Simulation summary

interstitial H atom in the vicinity of the a-Al$_{2}$O$_{3}$/a-Si$_{3}$N$_{4}$ interface, 0.5 Å into the amorphous Al2O3 from interface 2, bonded to 1 O at charge +1, bonded to 2 Al at charge -1, Fermi level at the VBM of amorphous Si3N4, against H2 molecules / DFT-HSE06 (remark: one site in one model; the H stays a proton, with its electrons on the stack's own atoms; not checked against measurements) / defect formation energy in charge state 0: 1.53 eV
luzonite-type AlAs$_{4}$Ga$_{3}$, potassium substituting for gallium (KGa), an ordered alloy / DD-RSH-CAM (remark: a charge may not be stable) / (0/1−) level relative to the valence band maximum: 0.66 eV / (0/1−) level's depth below the conduction band minimum: 1.23 eV / (1−/2−) level relative to the valence band maximum: 0.84 eV / (1−/2−) level's depth below the conduction band minimum: 1.05 eV
(2×1)-reconstructed Si(100) surface with each dimer atom capped by a single H, band of the C-C stretch of CH3 bonded to C (mixed with the rock of CH3 bonded to C; the highest in wavenumber of 3 such; one mode per cell) at the reacting site after the step Si-H* + Hf(NEtMe)4 → Si-Hf(NEtMe)3* + HNEtMe, 1.2 nm² cell / r2SCAN+rVV10 (remark: not checked against measurements; the product may have lower forms) / IR intensity per cell with the field normal to the surface: 3.7 km/mol
Mo(CH2CHCH2)Cp(CO)2 adsorbed on Mo(321) precovered with 1.8 (Cp) per nm², 1.67 nm² cell / rev-vdW-DF2 (remark: an adsorbate's ring lies on the surface, and has nearly left its metal; it may split as it lands) / d$_{max}$(C-C) within the adsorbate: 1.46 Å / intramolecular Mo–H bond length of the adsorbed species: 2.17 Å / longest C-O bond length in the adsorbate: 1.33 Å
interstitial H in non-crystalline In-W oxide of metal ratio In:W = 14:1, 156-atom sample no. 6, Fermi level at the conduction band minimum, against ½H2 / HISS (remark: a learned potential made the glass; the activation energy is too high, to judge by measurements on In-Ga-Zn oxides) / E$_{form}$,min + E$_{mig}$ (long-range), charge +1: 0.28 eV
amorphous gallium-zinc oxide (1:2 Ga:Zn), Zn atom (bonded to 4 O; 3.63 Å from the defect) at an O vacancy (charge 0; the missing O was bonded to 1 Ga and 2 Zn; nearest metals Ga at 1.5 Å, Zn at 1.5 Å, Zn at 1.9 Å, Ga at 3.0 Å and Zn at 3.3 Å) / HSE06 on r2SCAN geometries (remark: such values missed their lab check; a learned potential made the glass) / nuclear quadrupole coupling constant C_Q of ⁶⁷Zn: 26.0 MHz
a single Ru adatom at a B step (with a triangular microfacet), with Ta in every third site of its edge, of Ru(0001) / transition-state theory on PBEsol (remark: the same calculation in r2SCAN+rVV10 missed its lab check on barriers; the added element's arrangement is assumed; the prefactor is assumed, and may be tenfold off) / push-out rate per path for descending the step at 25 °C: 700 s⁻¹ / push-out rate per path for descending the step at 100 °C: 63000 s⁻¹ / push-out rate per path for descending the step at 250 °C: 1.1e+07 s⁻¹ / push-out rate per path for descending the step at 400 °C: 1.8e+08 s⁻¹
Ge(110) surface with all other sites capped by H, band of the bend of GeH bonded to three Ge (4 modes per cell) beside the reacting site before the step Si2H6(g) → Si2H5* + H* (at two bonded surface atoms (bare Ge and bare Ge)), 1.4 nm² cell / r2SCAN+rVV10 / harmonic band position averaged over modes with intensities as weights: 576 cm-1 / vibrational wavenumber in the harmonic approximation with hydrogen exchanged for deuterium: 411 cm-1
gaseous Mo(NtBu)(NMe2)2, name: (tert-butylimido)bis(dimethylamido)molybdenum / binary-encounter-Bethe (BEB) theory on G0W0 levels//ωB97X-D3(BJ) (remark: not checked against measurements; a ground state's spin is unsure) / σ$_{max}$ (total electron-impact ionization): 39.0 Å² / electron energy at the ionization cross section maximum: 70 eV
O$_{2}$Ru (space group #136), Ar at a vacancy trap on the O sublattice, Ar next to 3 Ru and 9 O / PBEsol on rescaled r2SCAN geometries (remark: not checked against measurements; run without spin, though r2SCAN would give the crystal moments; the small cell strains the interstitial, raising its energy) / interstitial Ar–vacancy binding energy without zero-point correction (positive = attractive): 5.08 eV / trapping energy of interstitial argon at the vacancy (positive if trapping is favourable, including r2SCAN zero-point energy): 5.09 eV
SiO$_{2}$/4H-SiC(1-100) interface, C atom (bonded to 4 Si at 1.85 to 2.14 Å; 3.0 Å from the defect's centre; 3.8 Å into the 4H-SiC from the interface) at a C vacancy (charge -2; 5.6 Å into the 4H-SiC from the interface) in a stack / HSE06 ΔSCF (remark: atoms' shifts narrowly missed their lab check; one small model of the interface) / C 1s CLS vs. the same atom with the defect absent: -1.47 eV
amorphous indium-zinc oxide (2:1 In:Zn), O atom (bonded to 3 In at 2.09 to 2.12 Å), defect-free, quenched sample 6 / r2SCAN with semicore states (remark: such values missed their lab check; a learned potential made the glass) / C_Q(¹⁷O): 4.89 MHz